- gallium(III) arsenide(110) surface, 4.1 Å thin film: PBE surface energy γ 0.44 J/m^2 [experimental value: surface energy = 0.76 J/m² ((110) face, fracture surface energy)]
- SrZrO2(11-20) surface (R3m, no. 160), 7.3 Å thin film: HSE06 (remark: doubtful) calculated bandgap 0.34 eV